Calculated properties

Within PBEsol, Ca4TeSeF4 (Cmmm) (+3% biaxial strain in the (001) plane, other dimensions held) is found to have a lowest zone-center optical phonon frequency (negative if imaginary) of 45.17 1/cm.
Within PBEsol, Nb2Cu3 (Immm) is found to have a lowest zone-center optical phonon frequency (negative if imaginary) of 61.79 1/cm.
B2 MnPd (shear strain of +5.4% between the [110] and [001] directions) was studied in PBEsol (remark: not the ground state), where its lowest zone-center optical phonon frequency (negative if imaginary) equals 187.3 1/cm.
Within GFN1-xTB (tight binding), Cu3AgCl4 (I-42m) is found to have a lowest zone-center optical phonon frequency (negative if imaginary) of 56.51 1/cm.
Hf2NbV5S12 (P1) was studied in HSE06, where its lowest zone-center optical phonon frequency (negative if imaginary) equals 62.81 1/cm.
Within AM05, Fe3Si (Fm-3m) is found to have a lowest zone-center optical phonon frequency (negative if imaginary) of 264.5 1/cm.
Within PBEsol, Sc4HfTaCo6 (I4/mmm) is found to have a lowest zone-center optical phonon frequency (negative if imaginary) of 81.70 1/cm.
Within HSE06, LaSbO4 (I4_1/a) is found to have a lowest zone-center optical phonon frequency (negative if imaginary) of 88.30 1/cm.
CdSnAs2 (P-4m2) was studied in r2SCAN, where its lowest zone-center optical phonon frequency (negative if imaginary) equals 44.48 1/cm, its mean κ_lat (T = 300 K) equals 10.37 W/m·K, its κ_ph(300 K) perpendicular to the c axis equals 11.01 W/m·K, its c-axis lattice thermal conductivity at room temperature equals 9.077 W/m·K and its direction-averaged lattice contribution to the thermal conductivity at room temperature with every element isotopically pure equals 10.68 W/m·K. When CdSnAs2 (I-42d) is measured, the thermal conductivity is 4 W/(m K) (298 K). When CdSnAs2 (chalcopyrite, I-42d) is measured, the thermal conductivity is 4 W/(m K) (300 K).
Within r2SCAN, CdZn6Se7 (R3m) is found to have a lowest zone-center optical phonon frequency (negative if imaginary) of 25.54 1/cm, a mean κ_lat (T = 300 K) of 7.938 W/m·K, a κ_ph(300 K) perpendicular to the c axis of 8.863 W/m·K, a c-axis lattice thermal conductivity at room temperature of 6.088 W/m·K and a direction-averaged lattice contribution to the thermal conductivity at room temperature with every element isotopically pure of 8.273 W/m·K.
Within HSE06, Ta2Mo (P-3m1) is found to have a lowest zone-center optical phonon frequency (negative if imaginary) of 113.0 1/cm.
Within r2SCAN+D3(BJ), MgI2 (P6_3mc) is found to have a lowest zone-center optical phonon frequency (negative if imaginary) of 17.05 1/cm, a mean κ_lat (T = 300 K) of 2.632 W/m·K, a κ_ph(300 K) perpendicular to the c axis of 3.713 W/m·K and a direction-averaged lattice contribution to the thermal conductivity at room temperature with every element isotopically pure of 2.634 W/m·K.
Within BEEF-vdW, CuCd2InSe4 (Cm) is found to have a lowest zone-center optical phonon frequency (negative if imaginary) of 36.12 1/cm.
Pt2CdZn (Pmmm) was studied in HSE06, where its lowest zone-center optical phonon frequency (negative if imaginary) equals 83.24 1/cm.
Within r2SCAN, TaNbW2Mo8 (P-1) (-1.2% isotropic strain within the (100) plane) is found to have a lowest zone-center optical phonon frequency (negative if imaginary) of 130.5 1/cm.
Within r2SCAN, CdHgZnSe3 (Pmm2) is found to have a lowest zone-center optical phonon frequency (negative if imaginary) of 21.73 1/cm, a mean κ_lat (T = 300 K) of 1.344 W/m·K and a direction-averaged lattice contribution to the thermal conductivity at room temperature with every element isotopically pure of 1.352 W/m·K.
Within r2SCAN, Ge5Si3 (R3m) (under uniaxial strain of +1.2% in the [11-20] direction) is found to have a lowest zone-center optical phonon frequency (negative if imaginary) of 62.26 1/cm.
Zn4HgTe5 (R3m) was studied in MACE-MPA-0 (machine-learned potential), where its lowest zone-center optical phonon frequency (negative if imaginary) equals 22.83 1/cm.
Within SevenNet-0 (machine-learned potential), Ca2H2O2ClBr (P3m1) is found to have a lowest zone-center optical phonon frequency (negative if imaginary) of 50.37 1/cm.
Within PBEsol, Al4P3Sb (R3m) (under uniaxial strain of -1.2% in the [0001] direction) is found to have a lowest zone-center optical phonon frequency (negative if imaginary) of 50.74 1/cm, a mean κ_lat (T = 300 K) of 23.00 W/m·K, a κ_ph(300 K) perpendicular to the c axis of 30.15 W/m·K and a direction-averaged lattice contribution to the thermal conductivity at room temperature with every element isotopically pure of 23.19 W/m·K.
Within PBEsol, Sr2SnO2SeS (Cm) (+0.5% biaxial strain in the (100) plane) is found to have a lowest zone-center optical phonon frequency (negative if imaginary) of 81.79 1/cm, a mean electronic dielectric constant ε_∞ of 5.651 and a n_∞ (orientational average) of 2.377.
Within PBEsol, BaSrAsI (R3m) (ε_biax = +1.6% in the (11-20) plane, all other strains zero) is found to have a lowest zone-center optical phonon frequency (negative if imaginary) of 48.90 1/cm.
rock-salt ZrC (Fm-3m) (+3% isotropic strain within the (110) plane) was studied in PET-OMAD-S (machine-learned potential), where its lowest zone-center optical phonon frequency (negative if imaginary) equals 329.4 1/cm.
Au2GeSe3 (Imm2) was studied in HSE06, where its lowest zone-center optical phonon frequency (negative if imaginary) equals -37.62 1/cm.